Relaxed structures from a DFT study of CO on Se's site in free-standing monolayer 2H-WSe2

They can include metastable forms and reference structures, such as a clean host or a free molecule. Learned potentials proposed many of the starting structures, and made any amorphous part.

A slab (COSe71W36, charge +2), relaxed in r2SCAN+rVV10:
109
Lattice="19.7951 0 0 -9.8975 17.143 0 0 0 19" pbc="T T F"
Se 0.026 1.918 7.574
Se 16.471 1.905 7.624
Se 8.237 16.167 7.624
Se 3.28 1.919 7.748
Se 6.596 1.904 7.717
Se 9.897 1.908 7.707
Se 13.187 1.906 7.688
Se 1.654 4.736 7.747
Se -1.639 4.771 7.669
Se 4.949 4.76 7.716
Se 8.248 4.762 7.718
Se 11.542 4.768 7.705
Se 14.848 4.774 7.693
Se -3.302 7.618 7.711
Se 0.004 7.623 7.708
Se 3.299 7.616 7.717
Se 6.599 7.617 7.718
Se 9.904 7.621 7.712
Se 13.199 7.621 7.712
Se -4.946 10.476 7.713
Se -1.653 10.47 7.712
Se 1.646 10.476 7.71
Se 4.953 10.472 7.707
Se 8.252 10.467 7.705
Se 11.551 10.475 7.712
Se -6.6 13.33 7.712
Se -3.305 13.332 7.712
Se -0.002 13.331 7.706
Se 3.292 13.322 7.692
Se 6.596 13.323 7.688
Se 9.91 13.326 7.693
Se -8.233 16.193 7.67
Se -4.942 16.19 7.708
Se -1.651 16.185 7.71
Se 1.637 16.188 7.692
Se 4.937 16.183 7.676
W 16.521 0.014 9.304
W 19.765 0.038 9.269
W 18.164 2.81 9.269
W 14.861 2.856 9.338
W 8.256 14.297 9.338
W 3.293 17.139 9.35
W 9.898 0.001 9.371
W 1.583 2.818 9.427
W 4.957 2.864 9.39
W 8.251 2.853 9.382
W 11.554 2.861 9.368
W -3.278 5.694 9.361
W -0.013 5.713 9.374
W 3.31 5.716 9.39
W 6.597 5.712 9.386
W 9.899 5.719 9.38
W 13.199 5.709 9.37
W -4.949 8.572 9.382
W -1.649 8.561 9.377
W 1.649 8.574 9.38
W 4.948 8.574 9.382
W 8.254 8.568 9.38
W 11.551 8.573 9.381
W -6.596 11.426 9.382
W -3.298 11.428 9.38
W -0.005 11.43 9.376
W 3.302 11.426 9.371
W 6.605 11.431 9.368
W 9.895 11.431 9.371
W -8.254 14.313 9.362
W -4.957 14.289 9.378
W -1.65 14.279 9.376
W 1.655 14.288 9.366
W 4.943 14.281 9.35
W -6.605 17.13 9.374
W -3.297 17.14 9.38
C -0.127 1.83 10.445
Se 3.319 1.88 11.033
Se 9.911 1.904 11.041
Se 13.218 1.898 11.017
Se 16.541 1.898 10.984
Se -1.624 4.675 11.009
Se 14.86 4.745 11.022
Se 1.639 4.791 11.033
Se 8.254 4.759 11.049
Se 11.553 4.759 11.042
Se -3.296 7.596 11.039
Se -0.004 7.615 11.047
Se 6.6 7.624 11.049
Se 13.201 7.61 11.046
Se -1.65 10.469 11.045
Se 1.648 10.483 11.043
Se 4.956 10.486 11.041
Se 8.249 10.481 11.042
Se 11.543 10.483 11.046
Se -6.616 13.346 11.04
Se -3.304 13.335 11.045
Se 0.008 13.337 11.041
Se 3.305 13.338 11.033
Se 6.605 13.354 11.017
Se 9.892 13.351 11.023
Se -4.953 16.187 11.047
Se -1.644 16.184 11.043
Se 1.658 16.192 11.033
Se 4.978 16.206 10.993
Se 8.266 16.231 10.984
Se -8.309 16.254 11.009
Se 6.61 1.899 11.051
Se 4.952 4.762 11.065
Se 3.3 7.63 11.051
Se 9.904 7.621 11.051
Se -4.946 10.476 11.051
O 0.534 2.212 11.426

A slab (COSe71W36, charge +2), relaxed in r2SCAN+rVV10:
109
Lattice="19.7951 0 0 -9.8975 17.143 0 0 0 19" pbc="T T F"
Se 0 1.913 7.395
Se 3.291 1.921 7.499
Se 6.596 1.904 7.522
Se 9.898 1.908 7.529
Se 13.2 1.905 7.522
Se 16.505 1.922 7.5
Se -1.66 4.758 7.461
Se 1.661 4.758 7.46
Se 4.957 4.767 7.512
Se 8.254 4.759 7.531
Se 11.543 4.759 7.531
Se 14.839 4.766 7.512
Se -3.305 7.61 7.519
Se 0 7.618 7.511
Se 3.306 7.61 7.519
Se 6.599 7.616 7.524
Se 9.898 7.617 7.525
Se 13.197 7.616 7.525
Se -4.948 10.474 7.522
Se -1.648 10.475 7.515
Se 1.649 10.475 7.515
Se 4.949 10.474 7.522
Se 8.249 10.465 7.522
Se 11.547 10.465 7.522
Se -6.595 13.325 7.513
Se -3.302 13.33 7.519
Se 0 13.336 7.523
Se 3.303 13.331 7.519
Se 6.597 13.325 7.513
Se 9.898 13.322 7.504
Se -8.242 16.181 7.465
Se -4.946 16.194 7.513
Se -1.646 16.19 7.524
Se 1.647 16.19 7.524
Se 4.947 16.194 7.514
Se 8.243 16.181 7.465
W 0 0.045 9.106
W -1.577 2.877 9.115
W 1.577 2.876 9.114
W 0.001 5.668 9.149
W 6.598 -0.002 9.187
W 9.898 0.004 9.194
W 13.198 -0.001 9.187
W 4.936 2.871 9.176
W 8.241 2.851 9.196
W 11.555 2.851 9.196
W 14.86 2.871 9.177
W -3.281 5.687 9.176
W 3.281 5.687 9.176
W 6.598 5.711 9.191
W 9.898 5.721 9.198
W 13.198 5.711 9.191
W -4.949 8.57 9.19
W -1.654 8.566 9.178
W 1.655 8.565 9.178
W 4.95 8.57 9.19
W 8.247 8.564 9.194
W 11.549 8.564 9.194
W -3.295 11.424 9.187
W 0.001 11.427 9.185
W 3.296 11.424 9.187
W 6.602 11.425 9.187
W 9.898 11.429 9.182
W 13.194 11.425 9.187
W -8.254 14.296 9.164
W -4.955 14.291 9.181
W -1.656 14.283 9.189
W 1.657 14.283 9.189
W 4.956 14.291 9.181
W 8.255 14.297 9.164
W -6.635 17.141 9.155
W 6.636 17.14 9.155
C 0.004 1.727 10.421
Se 3.23 1.918 10.801
Se 16.566 1.917 10.801
Se -1.613 4.716 10.834
Se 1.614 4.715 10.834
Se -3.291 7.6 10.844
Se 0.001 7.584 10.826
Se 3.292 7.6 10.844
Se -6.61 13.344 10.843
Se 6.611 13.344 10.843
Se 9.898 13.344 10.837
Se -8.288 16.223 10.821
Se -4.979 16.207 10.839
Se 4.98 16.207 10.839
Se 8.29 16.224 10.821
Se 6.575 1.902 10.853
Se 9.898 1.905 10.864
Se 13.221 1.902 10.854
Se 4.938 4.758 10.852
Se 8.246 4.759 10.862
Se 11.55 4.758 10.862
Se 14.858 4.758 10.853
Se 6.593 7.616 10.861
Se 9.898 7.622 10.868
Se 13.203 7.616 10.861
Se -4.948 10.477 10.855
Se -1.645 10.466 10.852
Se 1.646 10.466 10.852
Se 4.948 10.477 10.855
Se 8.251 10.477 10.855
Se 11.545 10.477 10.855
Se -3.308 13.333 10.853
Se 0 13.333 10.854
Se 3.309 13.334 10.853
Se -1.653 16.187 10.858
Se 1.654 16.187 10.858
O -0.001 1.894 11.605

A slab (COSe71W36, charge +2), relaxed in r2SCAN+rVV10:
109
Lattice="19.7951 0 0 -9.8975 17.143 0 0 0 19" pbc="T T F"
Se 0.044 1.879 7.795
Se 6.603 1.905 7.83
Se 9.89 1.902 7.817
Se 13.172 1.895 7.809
Se 16.448 1.862 7.779
Se -1.637 4.824 7.779
Se 8.234 4.77 7.833
Se 11.528 4.768 7.809
Se 14.83 4.771 7.793
Se -3.303 7.645 7.809
Se 0.019 7.632 7.844
Se 9.882 7.628 7.831
Se 13.182 7.632 7.809
Se -4.951 10.484 7.817
Se -1.639 10.479 7.83
Se 11.533 10.483 7.833
Se -6.597 13.328 7.83
Se -3.292 13.331 7.825
Se 0.013 13.325 7.836
Se -4.943 16.187 7.828
Se -1.644 16.185 7.825
Se 1.652 16.179 7.83
Se 4.947 16.166 7.843
Se 3.307 1.913 7.85
Se 1.654 4.716 7.897
Se 4.936 4.766 7.861
Se 3.302 7.6 7.875
Se 6.59 7.621 7.856
Se 1.665 10.469 7.856
Se 4.956 10.472 7.867
Se 8.242 10.481 7.856
Se 3.313 13.323 7.856
Se 6.616 13.34 7.875
Se 9.887 13.342 7.861
Se -8.251 16.179 7.85
Se 8.29 16.209 7.897
W 18.07 2.901 9.423
W 9.901 0 9.49
W 13.195 0 9.494
W 16.482 0.007 9.504
W 4.976 2.855 9.518
W 8.253 2.859 9.493
W 11.538 2.862 9.478
W 14.826 2.861 9.46
W -0.013 5.722 9.505
W 6.596 5.713 9.519
W 9.893 5.718 9.491
W 13.186 5.72 9.467
W 16.482 5.729 9.46
W -1.651 8.572 9.494
W 1.654 8.565 9.529
W 4.95 8.565 9.534
W 8.247 8.572 9.517
W 11.541 8.573 9.491
W 14.837 8.576 9.478
W -3.298 11.425 9.49
W 0.005 11.425 9.508
W 3.306 11.424 9.529
W 6.604 11.43 9.534
W 9.897 11.431 9.519
W 13.197 11.423 9.493
W -8.233 14.263 9.518
W -4.942 14.28 9.494
W -1.643 14.282 9.494
W 1.655 14.283 9.508
W 4.956 14.285 9.529
W -6.587 17.136 9.504
W -3.291 17.139 9.494
W 0.079 0.019 9.558
W 1.672 2.779 9.557
W 3.292 5.695 9.551
W 8.261 14.301 9.551
C -0.401 2.136 10.556
Se 13.186 1.917 11.144
Se 16.453 1.923 11.139
Se -1.687 4.789 11.139
Se 11.549 4.765 11.146
Se 14.832 4.77 11.128
Se -3.315 7.621 11.144
Se 13.194 7.615 11.146
O 0.489 1.622 11.221
Se 3.375 1.882 11.186
Se 6.632 1.892 11.17
Se 9.905 1.907 11.155
Se 1.614 4.719 11.192
Se 4.964 4.751 11.199
Se 8.26 4.758 11.169
Se -0.014 7.622 11.179
Se 3.297 7.612 11.204
Se 6.607 7.614 11.192
Se 9.904 7.615 11.168
Se -4.947 10.468 11.155
Se -1.655 10.474 11.165
Se 1.646 10.477 11.189
Se 4.952 10.474 11.2
Se 8.256 10.471 11.192
Se 11.556 10.467 11.169
Se -6.571 13.31 11.17
Se -3.291 13.327 11.159
Se 0 13.333 11.171
Se 3.296 13.335 11.189
Se 6.603 13.338 11.204
Se 9.914 13.325 11.199
Se -8.19 16.136 11.186
Se -4.929 16.179 11.166
Se -1.64 16.186 11.159
Se 1.649 16.196 11.165
Se 4.939 16.2 11.179
Se 8.267 16.242 11.192

A slab (COSe71W36, charge +1, net moment 1 μB), relaxed in r2SCAN+rVV10:
109
Lattice="19.7951 0 0 -9.8975 17.143 0 0 0 19" pbc="T T F"
Se 0.021 1.916 7.579
Se 16.473 1.902 7.629
Se 8.234 16.171 7.629
Se 3.279 1.922 7.747
Se 6.598 1.903 7.717
Se 9.896 1.907 7.707
Se 13.188 1.907 7.688
Se 1.655 4.735 7.747
Se -1.641 4.775 7.671
Se 4.945 4.759 7.717
Se 8.247 4.764 7.717
Se 11.545 4.766 7.706
Se 14.847 4.771 7.694
Se -3.301 7.618 7.71
Se 0.001 7.623 7.707
Se 3.298 7.619 7.717
Se 6.6 7.616 7.717
Se 9.901 7.62 7.712
Se 13.198 7.622 7.711
Se -4.95 10.475 7.714
Se -1.654 10.473 7.712
Se 1.646 10.475 7.71
Se 4.95 10.473 7.707
Se 8.251 10.471 7.706
Se 11.551 10.475 7.712
Se -6.6 13.332 7.71
Se -3.303 13.331 7.712
Se -0.005 13.33 7.706
Se 3.292 13.325 7.695
Se 6.597 13.324 7.688
Se 9.906 13.328 7.694
Se -8.232 16.191 7.671
Se -4.945 16.189 7.707
Se -1.652 16.188 7.71
Se 1.639 16.188 7.695
Se 4.935 16.182 7.675
W 16.511 0.008 9.307
W 19.768 0.033 9.273
W 18.16 2.817 9.273
W 14.859 2.854 9.339
W 8.252 14.298 9.339
W 9.898 0 9.37
W 13.194 -0.001 9.35
W 1.583 2.818 9.426
W 4.958 2.861 9.389
W 8.252 2.856 9.379
W 11.552 2.858 9.367
W -3.284 5.696 9.361
W -0.01 5.713 9.371
W 3.308 5.719 9.389
W 6.595 5.712 9.385
W 9.9 5.717 9.378
W 13.2 5.711 9.369
W -4.947 8.569 9.38
W -1.651 8.565 9.376
W 1.646 8.572 9.379
W 4.95 8.574 9.379
W 8.252 8.571 9.378
W 11.549 8.572 9.379
W -6.599 11.43 9.38
W -3.301 11.427 9.379
W -0.003 11.428 9.375
W 3.3 11.428 9.37
W 6.602 11.431 9.367
W 9.897 11.432 9.369
W -8.255 14.307 9.361
W -4.955 14.287 9.376
W -1.651 14.283 9.375
W 1.651 14.286 9.365
W 4.947 14.283 9.35
W -6.604 17.134 9.372
W -3.3 17.138 9.379
C -0.138 1.825 10.439
Se 3.319 1.883 11.031
Se 6.611 1.898 11.047
Se 9.909 1.903 11.039
Se 13.217 1.901 11.017
Se 16.54 1.897 10.984
Se -1.627 4.683 11.007
Se 14.858 4.745 11.022
Se 1.641 4.789 11.03
Se 8.253 4.761 11.046
Se 11.554 4.758 11.039
Se -3.295 7.597 11.037
Se -0.007 7.615 11.044
Se 3.3 7.633 11.047
Se 6.601 7.623 11.046
Se 9.901 7.62 11.047
Se 13.2 7.612 11.043
Se -4.95 10.475 11.046
Se -1.651 10.472 11.042
Se 1.649 10.481 11.041
Se 4.954 10.486 11.039
Se 8.249 10.483 11.038
Se 11.543 10.481 11.043
Se -6.615 13.347 11.038
Se -3.303 13.334 11.042
Se 0.004 13.335 11.038
Se 3.305 13.34 11.029
Se 6.605 13.352 11.017
Se 9.889 13.351 11.022
Se -8.304 16.249 11.007
Se -4.955 16.186 11.044
Se -1.645 16.187 11.041
Se 1.659 16.192 11.029
Se 4.972 16.203 10.997
Se 8.263 16.232 10.984
Se 4.95 4.762 11.062
O 0.524 2.207 11.421

A slab (COSe71W36, charge +1, net moment 1 μB), relaxed in r2SCAN+rVV10:
109
Lattice="19.7951 0 0 -9.8975 17.143 0 0 0 19" pbc="T T F"
Se 0 1.904 7.409
Se 3.299 1.905 7.5
Se 6.598 1.907 7.533
Se 9.899 1.906 7.538
Se 13.195 1.909 7.53
Se 16.492 1.915 7.481
Se -1.659 4.757 7.486
Se 1.657 4.768 7.48
Se 4.957 4.763 7.52
Se 8.251 4.761 7.54
Se 11.546 4.764 7.539
Se 14.843 4.765 7.527
Se -3.304 7.618 7.53
Se -0.001 7.62 7.522
Se 3.303 7.617 7.53
Se 6.603 7.621 7.537
Se 9.901 7.618 7.541
Se 13.195 7.62 7.54
Se -4.949 10.475 7.539
Se -1.653 10.476 7.534
Se 1.65 10.478 7.53
Se 4.952 10.475 7.535
Se 8.249 10.472 7.537
Se 11.549 10.475 7.541
Se -6.601 13.332 7.534
Se -3.301 13.334 7.538
Se 0 13.333 7.535
Se 3.298 13.331 7.529
Se 6.602 13.331 7.53
Se 9.901 13.327 7.522
Se -8.251 16.192 7.503
Se -4.945 16.188 7.523
Se -1.651 16.191 7.537
Se 1.648 16.193 7.532
Se 4.949 16.191 7.522
Se 8.248 16.179 7.477
W 19.766 0.046 9.127
W -1.614 2.828 9.114
W 1.6 2.854 9.129
W 3.292 0.005 9.174
W 6.59 0.003 9.198
W 9.897 0.001 9.202
W 13.201 0.004 9.192
W 16.53 0.016 9.159
W 4.933 2.863 9.186
W 8.247 2.855 9.203
W 11.551 2.858 9.203
W 14.867 2.854 9.184
W -3.287 5.699 9.185
W 0.004 5.682 9.161
W 3.294 5.692 9.181
W 6.595 5.714 9.199
W 9.898 5.715 9.208
W 13.2 5.712 9.202
W -4.947 8.568 9.204
W -1.65 8.563 9.193
W 1.649 8.569 9.191
W 4.948 8.568 9.2
W 8.252 8.569 9.206
W 11.547 8.571 9.208
W -6.597 11.431 9.205
W -3.3 11.428 9.203
W 0 11.425 9.199
W 3.301 11.427 9.198
W 6.602 11.43 9.2
W 9.895 11.432 9.201
W -4.957 14.292 9.199
W -1.649 14.285 9.202
W 1.653 14.288 9.198
W 4.95 14.287 9.19
W 8.264 14.303 9.182
W 11.536 14.297 9.187
C 0.067 1.881 10.385
Se 3.241 1.914 10.827
Se 16.561 1.908 10.825
Se -1.62 4.7 10.822
Se 1.626 4.717 10.835
Se 0.001 7.586 10.843
Se -8.287 16.24 10.825
Se 4.98 16.208 10.839
Se 8.274 16.235 10.836
Se 6.579 1.909 10.86
Se 9.899 1.904 10.869
Se 13.217 1.905 10.858
Se 4.939 4.756 10.859
Se 8.243 4.76 10.869
Se 11.552 4.76 10.871
Se 14.862 4.753 10.856
Se -3.29 7.601 10.86
Se 3.29 7.6 10.853
Se 6.595 7.617 10.869
Se 9.899 7.618 10.876
Se 13.201 7.615 10.872
Se -4.947 10.475 10.871
Se -1.648 10.467 10.864
Se 1.649 10.47 10.863
Se 4.95 10.476 10.865
Se 8.248 10.479 10.869
Se 11.546 10.481 10.87
Se -6.611 13.348 10.862
Se -3.304 13.338 10.866
Se 0.004 13.332 10.865
Se 3.305 13.337 10.863
Se 9.897 13.346 10.86
Se 6.609 13.35 10.853
Se -4.968 16.202 10.859
Se -1.655 16.193 10.865
Se 1.658 16.193 10.863
O 0.032 1.892 11.591

A slab (COSe71W36, charge +1, net moment 1 μB), relaxed in HSE06:
109
Lattice="19.7233 0 0 -9.8616 17.0809 0 0 0 19" pbc="T T F"
Se 0.021 1.91 7.589
Se 16.415 1.896 7.622
Se 8.206 16.114 7.621
Se 3.266 1.914 7.739
Se 6.573 1.897 7.707
Se 9.86 1.9 7.694
Se 13.141 1.902 7.678
Se 1.648 4.719 7.738
Se 4.926 4.741 7.705
Se 8.216 4.747 7.704
Se 11.503 4.749 7.693
Se -1.637 4.753 7.671
Se 14.792 4.752 7.684
Se -3.29 7.589 7.698
Se -0.001 7.594 7.696
Se 3.286 7.591 7.706
Se 6.575 7.588 7.703
Se 9.863 7.592 7.699
Se 13.149 7.594 7.699
Se -4.934 10.436 7.701
Se -1.649 10.436 7.699
Se 1.64 10.436 7.697
Se 4.932 10.435 7.693
Se 8.221 10.433 7.693
Se 11.508 10.437 7.699
Se -6.577 13.284 7.698
Se -3.292 13.282 7.699
Se -0.005 13.282 7.693
Se 3.281 13.278 7.682
Se 6.574 13.276 7.677
Se 9.868 13.28 7.683
Se -8.207 16.133 7.671
Se -4.928 16.129 7.696
Se -1.647 16.13 7.697
Se 1.635 16.13 7.683
Se 4.919 16.125 7.666
W 13.147 0.001 9.335
W 16.454 0.009 9.298
W 19.686 0.029 9.271
W 14.805 2.843 9.329
W 18.087 2.8 9.271
W -3.278 5.678 9.349
W -8.227 14.249 9.349
W 1.644 14.234 9.349
W 4.931 14.231 9.335
W 8.221 14.246 9.328
W 9.862 0 9.354
W 1.582 2.812 9.419
W 8.223 2.847 9.363
W 11.509 2.848 9.351
W 4.939 2.852 9.376
W -0.007 5.696 9.361
W 3.296 5.697 9.375
W 6.57 5.691 9.369
W 9.863 5.695 9.362
W 13.151 5.691 9.354
W -4.93 8.537 9.363
W -1.646 8.535 9.36
W 1.638 8.541 9.363
W 4.933 8.544 9.363
W 8.221 8.54 9.362
W 11.505 8.54 9.362
W -6.577 11.389 9.363
W -3.291 11.385 9.362
W -0.002 11.387 9.358
W 3.288 11.387 9.354
W 6.577 11.389 9.351
W 9.861 11.39 9.354
W -4.937 14.235 9.36
W -1.645 14.232 9.358
W -6.575 17.073 9.361
W -3.29 17.075 9.363
C -0.123 1.825 10.447
Se 3.314 1.872 11.018
Se 6.589 1.891 11.028
Se 9.872 1.896 11.019
Se 13.165 1.894 11
Se 16.473 1.887 10.975
Se -1.627 4.675 10.99
Se 4.934 4.746 11.045
Se 8.223 4.744 11.026
Se 11.511 4.741 11.019
Se 14.8 4.729 11.006
Se 1.636 4.782 11.018
Se -3.285 7.572 11.02
Se -0.008 7.593 11.027
Se 3.289 7.608 11.027
Se 6.577 7.595 11.026
Se 9.864 7.592 11.026
Se 13.15 7.586 11.023
Se -4.933 10.437 11.026
Se -1.646 10.436 11.022
Se 1.643 10.444 11.021
Se 4.935 10.448 11.019
Se 8.218 10.445 11.019
Se 11.501 10.442 11.023
Se -6.59 13.296 11.02
Se -3.29 13.284 11.022
Se 0.004 13.287 11.018
Se 3.293 13.292 11.009
Se 6.58 13.301 10.999
Se 9.852 13.299 11.006
Se -4.933 16.123 11.028
Se -1.639 16.129 11.021
Se 1.652 16.133 11.009
Se 4.952 16.144 10.979
Se -8.271 16.181 10.99
Se 8.227 16.168 10.975
O 0.536 2.207 11.411

A slab (COSe71W36, charge +1, net moment 1 μB), relaxed in HSE06:
109
Lattice="19.7233 0 0 -9.8616 17.0809 0 0 0 19" pbc="T T F"
Se -0.007 1.901 7.402
Se 16.433 1.917 7.447
Se 1.651 4.744 7.445
Se 8.224 16.125 7.444
Se 3.281 1.9 7.471
Se 6.573 1.899 7.489
Se 9.861 1.9 7.493
Se 13.146 1.904 7.486
Se -1.661 4.736 7.452
Se 4.935 4.746 7.481
Se 8.219 4.746 7.494
Se 11.503 4.747 7.494
Se 14.787 4.748 7.485
Se -3.293 7.591 7.487
Se -0.003 7.587 7.483
Se 3.29 7.589 7.487
Se 6.577 7.593 7.491
Se 9.862 7.592 7.495
Se 13.146 7.593 7.495
Se -4.934 10.438 7.494
Se -1.647 10.438 7.49
Se 1.643 10.438 7.486
Se 4.932 10.438 7.49
Se 8.218 10.436 7.491
Se 11.505 10.437 7.495
Se -6.577 13.286 7.49
Se -3.291 13.286 7.494
Se -0.002 13.286 7.491
Se 3.287 13.285 7.485
Se 6.579 13.284 7.487
Se 9.863 13.281 7.482
Se -8.226 16.137 7.474
Se -4.93 16.131 7.484
Se -1.646 16.134 7.493
Se 1.642 16.134 7.488
Se 4.933 16.136 7.482
W 3.28 0.006 9.135
W 13.153 0.007 9.146
W 16.476 0.013 9.121
W 19.69 0.045 9.107
W -1.626 2.829 9.08
W 1.592 2.849 9.107
W 14.805 2.847 9.143
W 4.922 2.855 9.143
W -3.282 5.683 9.144
W 0.01 5.656 9.123
W 3.277 5.674 9.14
W -1.648 8.533 9.147
W 1.643 8.536 9.144
W 3.287 11.387 9.15
W 1.646 14.235 9.15
W 4.934 14.236 9.143
W 11.494 14.237 9.145
W 8.23 14.253 9.141
W 6.565 0.003 9.152
W 9.861 0.002 9.154
W 8.214 2.847 9.155
W 11.507 2.849 9.155
W 6.57 5.695 9.152
W 9.861 5.695 9.158
W 13.149 5.693 9.155
W 4.931 8.537 9.151
W 8.218 8.54 9.156
W 11.504 8.54 9.158
W 14.792 8.538 9.156
W -6.576 11.391 9.156
W -3.289 11.386 9.155
W 0 11.384 9.15
W 6.577 11.389 9.151
W 9.858 11.39 9.153
W -4.938 14.241 9.153
W -1.645 14.235 9.154
C 0.17 1.815 10.424
Se 3.249 1.911 10.787
Se 6.561 1.902 10.812
Se 9.861 1.899 10.817
Se 13.161 1.899 10.81
Se 16.486 1.9 10.779
Se -1.621 4.697 10.776
Se 1.625 4.711 10.801
Se 4.924 4.743 10.811
Se 8.213 4.745 10.816
Se 11.506 4.744 10.819
Se 14.799 4.74 10.811
Se -3.282 7.58 10.812
Se -0.001 7.562 10.794
Se 3.28 7.578 10.804
Se 6.571 7.591 10.817
Se 9.86 7.592 10.822
Se 13.15 7.59 10.819
Se -4.932 10.438 10.818
Se -1.642 10.432 10.812
Se 1.643 10.432 10.811
Se 4.93 10.439 10.812
Se 8.216 10.441 10.817
Se 11.503 10.442 10.817
Se -6.584 13.296 10.814
Se -3.292 13.288 10.815
Se 0.002 13.284 10.813
Se 3.292 13.289 10.81
Se 6.582 13.298 10.804
Se 9.859 13.292 10.812
Se -4.947 16.142 10.813
Se -1.648 16.135 10.814
Se 1.65 16.134 10.811
Se 4.957 16.148 10.791
Se -8.25 16.162 10.786
Se 8.236 16.166 10.802
O 0.028 1.885 11.598

A slab (COSe71W36, charge +2), relaxed in HSE06:
109
Lattice="19.7233 0 0 -9.8616 17.0809 0 0 0 19" pbc="T T F"
Se 0.029 1.913 7.586
Se 16.41 1.898 7.623
Se 8.205 16.107 7.623
Se 3.268 1.91 7.747
Se 6.572 1.898 7.717
Se 9.861 1.901 7.706
Se 13.138 1.899 7.688
Se 1.646 4.721 7.747
Se 4.93 4.743 7.714
Se 8.216 4.745 7.717
Se -1.634 4.753 7.675
Se 11.499 4.751 7.704
Se 14.792 4.757 7.694
Se -3.291 7.59 7.71
Se 0.002 7.597 7.707
Se 3.286 7.588 7.718
Se 6.574 7.589 7.717
Se 9.866 7.593 7.711
Se 13.149 7.593 7.712
Se -4.93 10.438 7.713
Se -1.648 10.433 7.713
Se 1.639 10.438 7.709
Se 4.934 10.434 7.707
Se 8.221 10.428 7.705
Se 11.507 10.437 7.713
Se -6.577 13.281 7.71
Se -3.293 13.283 7.712
Se -0.002 13.282 7.705
Se 3.278 13.273 7.691
Se 6.57 13.274 7.689
Se 9.873 13.277 7.694
Se -8.205 16.134 7.675
Se -4.924 16.129 7.706
Se -1.646 16.127 7.709
Se 1.63 16.129 7.691
Se 4.919 16.124 7.68
W 16.466 0.016 9.302
W 19.686 0.036 9.27
W 14.807 2.844 9.335
W 18.094 2.795 9.27
W 4.923 14.226 9.347
W 8.225 14.246 9.335
W 3.277 17.077 9.346
W 9.861 0 9.367
W 1.583 2.811 9.426
W 8.221 2.842 9.377
W 4.935 2.854 9.386
W 11.511 2.851 9.364
W -3.27 5.677 9.359
W -0.011 5.698 9.372
W 3.296 5.692 9.386
W 6.571 5.691 9.382
W 9.862 5.698 9.376
W 13.148 5.687 9.367
W -4.931 8.54 9.378
W -1.644 8.529 9.374
W 1.641 8.543 9.376
W 4.929 8.544 9.378
W 8.223 8.537 9.377
W 11.508 8.541 9.377
W -6.574 11.385 9.378
W -3.288 11.386 9.377
W -0.005 11.388 9.373
W 3.288 11.385 9.368
W 6.581 11.388 9.365
W 9.856 11.389 9.367
W -4.94 14.237 9.374
W -1.644 14.228 9.372
W 1.648 14.236 9.362
W -8.224 14.256 9.359
W -6.575 17.067 9.372
W -3.286 17.076 9.376
C -0.12 1.826 10.45
Se 3.311 1.869 11.028
Se 6.585 1.892 11.042
Se 9.874 1.897 11.033
Se 13.168 1.892 11.01
Se 16.477 1.891 10.981
Se -1.621 4.661 11
Se 8.222 4.742 11.041
Se 11.509 4.742 11.035
Se 14.804 4.728 11.016
Se 1.632 4.779 11.028
Se -3.285 7.57 11.034
Se -0.005 7.591 11.042
Se 3.288 7.602 11.042
Se 6.575 7.595 11.041
Se 9.866 7.593 11.044
Se 13.151 7.582 11.038
Se -4.93 10.438 11.044
Se -1.645 10.432 11.037
Se 1.642 10.445 11.037
Se 4.937 10.448 11.034
Se 8.218 10.442 11.036
Se 11.5 10.444 11.038
Se -6.592 13.296 11.034
Se -3.292 13.286 11.037
Se 0.007 13.288 11.033
Se 3.291 13.289 11.027
Se 6.579 13.304 11.01
Se 9.854 13.301 11.017
Se -4.932 16.126 11.042
Se -1.638 16.126 11.036
Se 1.65 16.133 11.026
Se 4.959 16.147 10.984
Se -8.278 16.192 11
Se 8.233 16.169 10.982
Se 4.933 4.745 11.059
O 0.551 2.213 11.414
